Compound & Space group & System & Functional & Remark & Result & measured \\
\hline
Pd6PbTe & #225 & - & DFT-r2SCAN & - & net magnetic moment 0.00 μB per atom & - \\
BiRh3O6 & #12 & - & DFT-r2SCAN & - & formation energy -0.91 eV per atom & - \\
NiGa2Se4 & #164 & - & DFT-r2SCAN & - & bulk modulus 28 GPa & - \\
Sr2BiI & #166 & - & r2SCAN+rVV10 & - & calculated band gap 1.26 eV & - \\
Ti8P9 & #194 & - & DFT-r2SCAN & - & formation energy -1.20 eV per atom & - \\
Sn31MoSe32 & Cm & - & r2SCAN+rVV10 & - & net magnetic moment 0.00 μB per atom & - \\
Li2CuSnBS5 & #20 & - & r2SCANh & - & volume 18.3 Å³ per atom & - \\
Na2MgAl2SiO4(PO4)2 & I41/acd & - & DFT-r2SCAN & - & formation energy -2.83 eV per atom & - \\
SrY11Zn2S10 & #11 & - & DFT-r2SCAN & - & net magnetic moment 0.00 μB per atom & - \\
2H-tantalum disulphide & - & (0001) slab & r2SCAN+D4 & - & surface energy 0.14 J/m² & - \\
Ba3Sn2RuO9 & #123 & - & DFT-r2SCAN & the magnetic order is undecided & net magnetic moment 0.14 μB per atom & - \\
CdBeSe2 & #33 & - & a search for surface states (r2SCAN+rVV10) & may differ on a face or cut of like energy & calculated reach of empty surface states into the gap 0.00 eV; calculated reach of filled surface states into the gap 0.00 eV; calculated part of the gap that surface states fill 0.00 eV & - \\
TlNdSe2 & #166 & - & r2SCANh & - & volume 31.0 Å³ per atom & - \\
Cs2Sr3Ti4O11F2 & #38 & - & DFT-HSE06 & - & calculated least direct gap 4.00 eV & - \\
LiSn3 & #166 & (0001) slab & DFT-r2SCAN & on (0001), N next to Li, H to Li and Sn & barrier to splitting gaseous NH3 in r2SCAN 0.36 eV; barrier to splitting adsorbed NH3 in r2SCAN 1.12 eV; transition-state energy for splitting NH3 in r2SCAN 0.36 eV; energy of NH3's fragments side by side in r2SCAN -0.46 eV & - \\
BC2N & #8 & - & DFT-r2SCAN & - & shear modulus 101 GPa; Young's modulus 242 GPa & BC2N (cubic (c-BC2N)): shear modulus = 238 GPa (polycrystal, nanostructure, nanocrystalline, Brillouin scattering) \\
Ba3AgCdS3F3 & #115 & (111) slab & DFT-r2SCAN & - & surface energy 0.66 J/m² & - \\
CoTe (cobalt monotelluride) & #129 & (001) slab & r2SCAN+rVV10 & - & work function 4.57 eV & - \\
ordered In0.5Ga0.5N & #26 & (110) slab & r2SCAN+rVV10 & - & surface energy 1.73 J/m² & - \\
Ba5P3 & #62 & - & r2SCAN+rVV10 & - & volume 35.0 Å³ per atom & - \\
PtAg & #187 & - & DFT-PBEsol & - & shear modulus 66 GPa; Young's modulus 178 GPa & - \\
Gd4Si3 & #220 & - & r2SCAN+rVV10 & - & formation energy -0.76 eV per atom & - \\
LaCu4Ag & #216 & - & DFT-r2SCAN & - & bulk modulus 104 GPa & - \\
CaScAl3O7 & #14 & - & HSE06 with spin-orbit coupling where it matters, at 300 K & - & density-of-states mass of the electrons in HSE06 0.51 mₑ & - \\